Relaxed structures from a DFT study of the etch step (*Ge)GeF3 + H2O(g) → *GeH + GeF3(OH)(g) (H2O breaking the last Ge-Ge back bond; once the site has reacted with 2 HF) on Ge(111), with one H on each top Ge atom

They can include metastable forms, forms that only their symmetry keeps from distorting, and reference structures, such as a clean host or a free molecule. Many lattices were held, and may come from another functional. Learned potentials proposed many of the starting structures, and made any amorphous part.

A slab (3 F, 54 Ge, 21 H and 1 O atoms), relaxed in r2SCAN+rVV10 with the first 27 atoms held:
79
Lattice="11.9997 0 0 -5.9999 10.3921 0 0 0 27.5" pbc="T T F"
H 0 0 6
H 4 0 6
H 8 0 6
H -2 3.464 6
H 2 3.464 6
H 6 3.464 6
H -4 6.928 6
H 0 6.928 6
H 4 6.928 6
Ge 0 0 7.541
Ge 4 0 7.541
Ge 8 0 7.541
Ge -2 3.464 7.541
Ge 2 3.464 7.541
Ge 6 3.464 7.541
Ge -4 6.928 7.541
Ge 0 6.928 7.541
Ge 4 6.928 7.541
Ge 0 2.309 8.358
Ge 4 2.309 8.358
Ge 8 2.309 8.358
Ge -2 5.773 8.358
Ge 2 5.773 8.358
Ge 6 5.773 8.358
Ge -4 9.237 8.358
Ge 0 9.237 8.358
Ge 4 9.237 8.358
Ge 0.011 2.317 10.792
Ge 4.016 2.287 10.777
Ge 8.014 2.314 10.795
Ge 5.993 5.74 10.811
Ge -1.99 5.776 10.79
Ge 2.023 5.762 10.797
Ge -4.043 9.214 10.83
Ge 3.979 9.247 10.803
Ge -0.024 9.252 10.768
Ge 2.013 1.154 11.592
Ge 6.024 1.152 11.614
Ge 10.019 1.164 11.619
Ge 0.015 4.628 11.608
Ge 4.012 4.567 11.633
Ge 8.021 4.623 11.622
Ge -2.005 8.086 11.598
Ge 1.961 8.093 11.553
Ge 5.924 8.036 11.694
Ge 2.124 1.281 14.015
Ge 0.055 4.647 14.046
Ge -1.926 8.118 14.031
Ge 1.939 8.141 13.966
Ge 6.092 1.139 14.054
Ge 10.06 1.183 14.061
Ge 4.122 4.512 14.072
Ge 8.049 4.616 14.063
Ge 6.263 8.269 14.173
H 3.198 7.316 14.28
H 4.303 5.988 14.43
Ge 4.064 0.034 14.83
Ge -1.935 3.493 14.849
Ge 0.038 6.946 14.847
Ge 2.084 10.386 14.848
Ge 0.146 0.193 14.853
Ge 6.109 3.406 14.891
Ge 2.06 3.55 14.881
Ge -3.85 6.916 14.88
H 4.141 7.605 15.612
O 5.098 7.807 15.69
H 4.04 0.022 16.377
H 0.159 0.173 16.398
H 1.947 3.442 16.408
H 6.166 3.366 16.425
H -1.942 3.486 16.398
H -3.824 6.95 16.424
H 0.034 6.982 16.39
H 5.434 7.085 16.379
H 2.063 10.341 16.394
F 3.087 6.496 16.788
F 5.658 6.153 17.333
F 4.009 4.098 17.454
Ge 3.989 5.725 18.212

A slab (3 F, 54 Ge, 21 H and 1 O atoms), relaxed in r2SCAN+rVV10 with the first 27 atoms held:
79
Lattice="11.9997 0 0 -5.9999 10.3921 0 0 0 27.5" pbc="T T F"
H 0 0 6
H 4 0 6
H 8 0 6
H -2 3.464 6
H 2 3.464 6
H 6 3.464 6
H -4 6.928 6
H 0 6.928 6
H 4 6.928 6
Ge 0 0 7.541
Ge 4 0 7.541
Ge 8 0 7.541
Ge -2 3.464 7.541
Ge 2 3.464 7.541
Ge 6 3.464 7.541
Ge -4 6.928 7.541
Ge 0 6.928 7.541
Ge 4 6.928 7.541
Ge 0 2.309 8.358
Ge 4 2.309 8.358
Ge 8 2.309 8.358
Ge -2 5.773 8.358
Ge 2 5.773 8.358
Ge 6 5.773 8.358
Ge -4 9.237 8.358
Ge 0 9.237 8.358
Ge 4 9.237 8.358
Ge 0.002 2.311 10.795
Ge 4.001 2.306 10.785
Ge 8.004 2.306 10.793
Ge -1.993 5.771 10.795
Ge 2.005 5.774 10.8
Ge 6 5.769 10.804
Ge -4.005 9.233 10.798
Ge 0.003 9.238 10.783
Ge 4 9.239 10.804
Ge 2.003 1.154 11.605
Ge 6.003 1.153 11.6
Ge 10.006 1.155 11.62
Ge 0.008 4.618 11.621
Ge 4.003 4.606 11.614
Ge 8.007 4.615 11.607
Ge -1.993 8.083 11.6
Ge 1.997 8.087 11.613
Ge 5.997 8.077 11.636
Ge 2.017 1.168 14.046
Ge 6.022 1.153 14.037
Ge 4.022 4.498 14.047
Ge 8.013 4.604 14.049
Ge -1.958 8.094 14.04
Ge 1.921 8.145 14.047
Ge 10.011 1.153 14.063
Ge 0.015 4.621 14.066
Ge 6.125 8.161 14.078
H 4.023 5.933 14.576
H 3.163 7.422 14.573
H 4.934 7.445 14.718
Ge 4.019 0.009 14.831
Ge 6.034 3.429 14.849
Ge -1.984 3.463 14.848
Ge -3.928 6.922 14.805
Ge 7.999 0.025 14.858
Ge 0.038 0.052 14.863
Ge 2.005 3.448 14.856
Ge 0.001 6.929 14.857
H 7.973 0.047 16.403
H 0.049 0.064 16.409
H 2.006 3.429 16.403
H 6.053 3.394 16.394
H -1.995 3.466 16.398
H -3.884 6.901 16.371
H -0.016 6.941 16.405
H -1.979 10.389 16.382
F 3.416 8.118 17.133
F 4.664 5.67 17.155
H 6.783 7.605 17.3
Ge 4.622 7.2 17.921
O 6.155 7.986 17.939
F 4.056 6.973 19.506

A slab (3 F, 54 Ge, 21 H and 1 O atoms), relaxed in r2SCAN+rVV10 with the first 27 atoms held:
79
Lattice="11.9997 0 0 -5.9999 10.3921 0 0 0 27.5" pbc="T T F"
H 0 0 6
H 4 0 6
H 8 0 6
H -2 3.464 6
H 2 3.464 6
H 6 3.464 6
H -4 6.928 6
H 0 6.928 6
H 4 6.928 6
Ge 0 0 7.541
Ge 4 0 7.541
Ge 8 0 7.541
Ge -2 3.464 7.541
Ge 2 3.464 7.541
Ge 6 3.464 7.541
Ge -4 6.928 7.541
Ge 0 6.928 7.541
Ge 4 6.928 7.541
Ge 0 2.309 8.358
Ge 4 2.309 8.358
Ge 8 2.309 8.358
Ge -2 5.773 8.358
Ge 2 5.773 8.358
Ge 6 5.773 8.358
Ge -4 9.237 8.358
Ge 0 9.237 8.358
Ge 4 9.237 8.358
Ge -0.003 2.32 10.799
Ge 4.001 2.262 10.756
Ge 8.019 2.313 10.797
Ge 6.002 5.744 10.803
Ge -1.986 5.777 10.792
Ge 2.014 5.773 10.791
Ge -4.038 9.214 10.834
Ge -0.004 9.249 10.776
Ge 3.986 9.261 10.817
Ge 4.004 4.551 11.537
Ge 1.997 1.153 11.596
Ge 6.014 1.164 11.592
Ge 0.018 4.631 11.62
Ge 8.024 4.622 11.619
Ge -1.993 8.091 11.594
Ge 1.987 8.094 11.593
Ge 10.015 1.172 11.671
Ge 5.928 8.035 11.7
Ge 4.075 4.562 13.942
Ge 6.041 1.23 14.022
Ge 2.087 1.251 14.024
Ge -1.897 8.141 14.022
Ge 1.939 8.231 14.019
Ge 10.045 1.194 14.133
Ge 8.074 4.649 14.058
Ge 0.05 4.662 14.063
H 4.148 6.077 14.165
Ge 6.211 8.194 14.19
H 3.254 7.56 14.474
Ge 4.062 0.058 14.822
Ge 2.073 3.548 14.842
Ge 6.062 3.517 14.831
Ge 0.124 0.141 14.889
Ge 7.996 0.098 14.874
Ge -1.933 3.513 14.89
Ge -3.814 6.945 14.872
Ge 0.061 6.967 14.854
Ge 4.841 7.547 16.167
H 4.046 0.044 16.37
H 0.199 0.138 16.429
H 7.851 0.086 16.405
H 2.116 3.51 16.385
H 6.002 3.501 16.375
H -1.945 3.571 16.43
H -3.738 6.924 16.411
H 0.035 6.996 16.399
F 3.854 6.18 16.609
F 3.83 8.855 16.782
F 5.998 7.486 17.469
H 10.004 0.175 17.611
O 10.061 1.137 17.702
H 10.075 1.297 18.65

A slab (3 F, 54 Ge, 21 H and 1 O atoms), relaxed in r2SCAN+rVV10 with the first 27 atoms held:
79
Lattice="11.9997 0 0 -5.9999 10.3921 0 0 0 27.5" pbc="T T F"
H 0 0 6
H 4 0 6
H 8 0 6
H -2 3.464 6
H 2 3.464 6
H 6 3.464 6
H -4 6.928 6
H 0 6.928 6
H 4 6.928 6
Ge 0 0 7.541
Ge 4 0 7.541
Ge 8 0 7.541
Ge -2 3.464 7.541
Ge 2 3.464 7.541
Ge 6 3.464 7.541
Ge -4 6.928 7.541
Ge 0 6.928 7.541
Ge 4 6.928 7.541
Ge 0 2.309 8.358
Ge 4 2.309 8.358
Ge 8 2.309 8.358
Ge -2 5.773 8.358
Ge 2 5.773 8.358
Ge 6 5.773 8.358
Ge -4 9.237 8.358
Ge 0 9.237 8.358
Ge 4 9.237 8.358
Ge 0.003 2.316 10.8
Ge 4.015 2.292 10.773
Ge 8.024 2.306 10.802
Ge 6.008 5.748 10.801
Ge -1.985 5.771 10.795
Ge 2.01 5.781 10.79
Ge -4.027 9.224 10.826
Ge -0.019 9.256 10.769
Ge 3.97 9.264 10.806
Ge 2.012 1.162 11.596
Ge 6.021 1.158 11.61
Ge 0.022 4.625 11.623
Ge 4.007 4.589 11.579
Ge 8.023 4.617 11.622
Ge -1.999 8.083 11.598
Ge 1.961 8.102 11.57
Ge 10.022 1.166 11.676
Ge 5.929 8.05 11.652
Ge 6.092 1.129 14.05
Ge 2.117 1.26 14.026
Ge 4.114 4.533 13.997
Ge -1.915 8.107 14.033
Ge 1.966 8.129 13.981
Ge 10.056 1.166 14.144
Ge 0.057 4.644 14.066
Ge 8.067 4.605 14.065
Ge 6.298 8.272 14.096
H 3.221 7.341 14.327
H 4.25 5.996 14.423
Ge 4.064 0.024 14.83
Ge 6.084 3.417 14.84
Ge 0.055 6.95 14.849
Ge 0.154 0.157 14.886
Ge -1.925 3.488 14.888
Ge 2.088 3.545 14.859
Ge -3.856 6.911 14.855
Ge 2.061 10.365 14.877
F 5.045 7.725 15.439
H 0.252 0.039 16.419
H 4.043 0.014 16.379
H 6.044 3.421 16.389
H 2.102 3.479 16.402
H -1.943 3.567 16.429
H -3.877 6.975 16.402
H 0.029 6.992 16.392
H 1.955 10.303 16.412
F 2.946 6.575 16.781
Ge 4.584 6.997 17.339
O 10.205 1.06 17.536
H 10.19 0.1 17.689
F 4.144 8.683 17.779
H 9.609 1.419 18.2

A slab (3 F, 54 Ge, 21 H and 1 O atoms), relaxed in r2SCAN+rVV10 with the first 27 atoms held:
79
Lattice="11.9997 0 0 -5.9999 10.3921 0 0 0 27.5" pbc="T T F"
H 0 0 6
H 4 0 6
H 8 0 6
H -2 3.464 6
H 2 3.464 6
H 6 3.464 6
H -4 6.928 6
H 0 6.928 6
H 4 6.928 6
Ge 0 0 7.541
Ge 4 0 7.541
Ge 8 0 7.541
Ge -2 3.464 7.541
Ge 2 3.464 7.541
Ge 6 3.464 7.541
Ge -4 6.928 7.541
Ge 0 6.928 7.541
Ge 4 6.928 7.541
Ge 0 2.309 8.358
Ge 4 2.309 8.358
Ge 8 2.309 8.358
Ge -2 5.773 8.358
Ge 2 5.773 8.358
Ge 6 5.773 8.358
Ge -4 9.237 8.358
Ge 0 9.237 8.358
Ge 4 9.237 8.358
Ge 0.011 2.318 10.792
Ge 4.016 2.288 10.777
Ge 8.014 2.314 10.795
Ge 5.993 5.741 10.811
Ge -1.99 5.776 10.79
Ge 2.023 5.762 10.798
Ge -4.042 9.216 10.83
Ge 3.98 9.245 10.803
Ge -0.021 9.251 10.768
Ge 2.013 1.155 11.593
Ge 6.024 1.152 11.613
Ge 10.019 1.163 11.617
Ge 0.014 4.628 11.607
Ge 4.012 4.567 11.634
Ge 8.019 4.623 11.621
Ge -2.004 8.086 11.596
Ge 1.963 8.091 11.556
Ge 5.927 8.036 11.696
Ge 2.122 1.28 14.018
Ge 0.054 4.645 14.045
Ge -1.931 8.118 14.027
Ge 1.934 8.138 13.971
Ge 6.091 1.138 14.052
Ge 10.059 1.182 14.059
Ge 4.123 4.509 14.073
Ge 8.048 4.615 14.062
Ge 6.263 8.268 14.176
H 3.186 7.309 14.298
H 4.303 5.985 14.43
Ge 4.063 0.033 14.83
Ge -1.937 3.492 14.848
Ge 0.029 6.945 14.844
Ge 2.082 10.386 14.846
Ge 0.143 0.193 14.854
Ge 6.11 3.403 14.892
Ge 2.059 3.551 14.884
Ge -3.85 6.914 14.879
H 4.142 7.607 15.612
O 5.101 7.798 15.692
H 4.042 0.019 16.377
H 0.153 0.175 16.399
H 1.947 3.448 16.411
H 6.172 3.356 16.425
H -1.943 3.482 16.396
H -3.817 6.949 16.422
H 0.025 6.98 16.387
H 5.435 7.052 16.357
H 2.06 10.345 16.392
F 3.103 6.458 16.813
F 5.678 6.092 17.276
F 4.013 4.048 17.46
Ge 4.034 5.678 18.211

A slab (3 F, 54 Ge, 21 H and 1 O atoms), relaxed in r2SCAN+rVV10 with the first 27 atoms held:
79
Lattice="11.9997 0 0 -5.9999 10.3921 0 0 0 27.5" pbc="T T F"
H 0 0 6
H 4 0 6
H 8 0 6
H -2 3.464 6
H 2 3.464 6
H 6 3.464 6
H -4 6.928 6
H 0 6.928 6
H 4 6.928 6
Ge 0 0 7.541
Ge 4 0 7.541
Ge 8 0 7.541
Ge -2 3.464 7.541
Ge 2 3.464 7.541
Ge 6 3.464 7.541
Ge -4 6.928 7.541
Ge 0 6.928 7.541
Ge 4 6.928 7.541
Ge 0 2.309 8.358
Ge 4 2.309 8.358
Ge 8 2.309 8.358
Ge -2 5.773 8.358
Ge 2 5.773 8.358
Ge 6 5.773 8.358
Ge -4 9.237 8.358
Ge 0 9.237 8.358
Ge 4 9.237 8.358
Ge -0.001 2.316 10.795
Ge 4.001 2.309 10.784
Ge 8.001 2.313 10.794
Ge -1.997 5.77 10.797
Ge 2.002 5.769 10.806
Ge 6.001 5.767 10.805
Ge -4.001 9.234 10.788
Ge 0.003 9.235 10.787
Ge 3.997 9.241 10.803
Ge 2.002 1.154 11.591
Ge 6.001 1.152 11.595
Ge 10.002 1.159 11.614
Ge 0.002 4.62 11.634
Ge 4.003 4.607 11.625
Ge 8.004 4.619 11.628
Ge -1.998 8.082 11.601
Ge 1.999 8.081 11.621
Ge 6 8.082 11.615
Ge 2.025 1.176 14.023
Ge 6.007 1.152 14.029
Ge -2.001 8.082 14.038
Ge 10.003 1.161 14.057
Ge 4.018 4.489 14.062
Ge 0.006 4.623 14.082
Ge 8 4.619 14.076
Ge 1.885 8.143 14.059
Ge 6.13 8.165 14.051
H 4.039 5.925 14.596
H 3.11 7.41 14.63
H 4.888 7.487 14.643
Ge 4.008 -0.001 14.821
Ge 7.987 0.033 14.848
Ge 0.044 0.061 14.832
Ge 1.995 3.444 14.862
Ge 6.029 3.418 14.862
Ge -1.995 3.466 14.859
Ge -3.961 6.929 14.862
Ge -0.04 6.933 14.865
H 4.005 0.003 16.371
H 0.062 0.058 16.382
H 7.967 0.052 16.395
H 1.992 3.368 16.405
H 6.03 3.355 16.405
H 10.002 3.45 16.409
H -3.936 6.961 16.407
H -0.058 6.957 16.411
H 4.254 8.611 16.379
F 2.651 5.949 17.103
F 5.389 5.942 17.068
O 4.036 8.461 17.312
Ge 4.029 6.776 17.686
F 4.027 6.595 19.373

A slab (3 F, 54 Ge, 21 H and 1 O atoms), relaxed in r2SCAN+rVV10 with the first 27 atoms held:
79
Lattice="11.9997 0 0 -5.9999 10.3921 0 0 0 27.5" pbc="T T F"
H 0 0 6
H 4 0 6
H 8 0 6
H -2 3.464 6
H 2 3.464 6
H 6 3.464 6
H -4 6.928 6
H 0 6.928 6
H 4 6.928 6
Ge 0 0 7.541
Ge 4 0 7.541
Ge 8 0 7.541
Ge -2 3.464 7.541
Ge 2 3.464 7.541
Ge 6 3.464 7.541
Ge -4 6.928 7.541
Ge 0 6.928 7.541
Ge 4 6.928 7.541
Ge 0 2.309 8.358
Ge 4 2.309 8.358
Ge 8 2.309 8.358
Ge -2 5.773 8.358
Ge 2 5.773 8.358
Ge 6 5.773 8.358
Ge -4 9.237 8.358
Ge 0 9.237 8.358
Ge 4 9.237 8.358
Ge 0.002 2.312 10.796
Ge 4.007 2.298 10.772
Ge 8.02 2.311 10.798
Ge -1.991 5.771 10.797
Ge 2.003 5.778 10.791
Ge 6.006 5.751 10.814
Ge -4.041 9.214 10.832
Ge 3.978 9.25 10.807
Ge -0.039 9.26 10.758
Ge 1.946 8.11 11.532
Ge 2.01 1.154 11.585
Ge 6.015 1.161 11.59
Ge 0.015 4.619 11.621
Ge 4.002 4.594 11.594
Ge 8.021 4.615 11.639
Ge -2.004 8.083 11.603
Ge 10.016 1.16 11.654
Ge 5.929 8.042 11.706
Ge 1.972 8.167 13.934
Ge 2.102 1.21 14.006
Ge 6.074 1.151 14.018
Ge 4.093 4.492 14.022
Ge -1.886 8.097 14.036
Ge 10.055 1.17 14.11
Ge 0.058 4.627 14.065
Ge 8.06 4.62 14.087
H 3.319 7.478 14.182
Ge 6.201 8.201 14.202
H 4.164 5.972 14.454
Ge 4.074 0.017 14.815
Ge 8.044 0.007 14.843
Ge 0.101 6.936 14.838
Ge 0.132 0.143 14.884
Ge 6.089 3.415 14.863
Ge -1.933 3.482 14.885
Ge 2.062 3.485 14.856
Ge -3.827 6.928 14.883
Ge 4.933 7.335 16.165
H 4.055 0.023 16.364
H 0.247 0.216 16.413
H 6.06 3.318 16.399
H 2.068 3.436 16.401
H -1.935 3.498 16.429
H -3.785 6.935 16.429
H 0.101 6.98 16.382
H 1.95 10.328 16.378
F 3.254 7.185 16.613
F 5.575 5.831 16.774
F 5.42 8.401 17.481
O 10.167 0.56 17.787
H 4.566 10.072 17.861
H 9.534 0.6 18.51

A slab (3 F, 54 Ge, 21 H and 1 O atoms), relaxed in r2SCAN+rVV10 with the first 27 atoms held:
79
Lattice="11.9997 0 0 -5.9999 10.3921 0 0 0 27.5" pbc="T T F"
H 0 0 6
H 4 0 6
H 8 0 6
H -2 3.464 6
H 2 3.464 6
H 6 3.464 6
H -4 6.928 6
H 0 6.928 6
H 4 6.928 6
Ge 0 0 7.541
Ge 4 0 7.541
Ge 8 0 7.541
Ge -2 3.464 7.541
Ge 2 3.464 7.541
Ge 6 3.464 7.541
Ge -4 6.928 7.541
Ge 0 6.928 7.541
Ge 4 6.928 7.541
Ge 0 2.309 8.358
Ge 4 2.309 8.358
Ge 8 2.309 8.358
Ge -2 5.773 8.358
Ge 2 5.773 8.358
Ge 6 5.773 8.358
Ge -4 9.237 8.358
Ge 0 9.237 8.358
Ge 4 9.237 8.358
Ge -0.001 2.315 10.8
Ge 3.997 2.256 10.756
Ge 8.017 2.307 10.795
Ge 5.996 5.74 10.802
Ge -1.988 5.774 10.791
Ge 2.011 5.769 10.791
Ge -4.04 9.21 10.834
Ge 0 9.243 10.776
Ge 3.989 9.25 10.816
Ge 3.999 4.545 11.534
Ge 1.996 1.147 11.605
Ge 6.012 1.158 11.591
Ge 0.014 4.625 11.618
Ge 8.019 4.618 11.612
Ge -1.993 8.088 11.591
Ge 1.989 8.088 11.598
Ge 10.013 1.162 11.663
Ge 5.932 8.03 11.705
Ge 4.069 4.559 13.938
Ge 2.078 1.248 14.036
Ge 6.033 1.219 14.021
Ge 8.061 4.639 14.049
Ge -1.908 8.134 14.02
Ge 1.933 8.217 14.027
Ge 10.036 1.188 14.119
Ge 0.04 4.658 14.06
H 4.151 6.073 14.167
Ge 6.203 8.189 14.2
H 3.238 7.533 14.488
Ge 4.053 0.049 14.822
Ge 6.051 3.506 14.827
Ge 2.066 3.55 14.841
Ge 0.108 0.14 14.892
Ge 7.991 0.089 14.867
Ge -1.945 3.504 14.877
Ge -3.821 6.932 14.866
Ge 0.047 6.962 14.854
Ge 4.857 7.542 16.191
H 4.053 0.031 16.37
H 0.161 0.143 16.435
H 7.856 0.092 16.399
H -1.959 3.544 16.417
H 2.108 3.527 16.385
H 5.996 3.498 16.371
H -3.743 6.898 16.406
H 0.016 6.981 16.399
F 3.933 6.134 16.638
F 3.79 8.81 16.794
F 6.016 7.552 17.492
H 9.936 0.117 17.625
O 9.996 1.068 17.796
H 10.098 1.137 18.75
